Calculated properties

| formula | space group | system | functional | density of states N(E) averaged over approximately E_F ± 0.4 eV [states/eV per atom] |
|---|---|---|---|---|
| C1 Ni1 Ti1 | P-62m | point defect Si_C (next to 3 Ni and 6 Ti), 1 out of 9 | r2SCAN | 0.491 |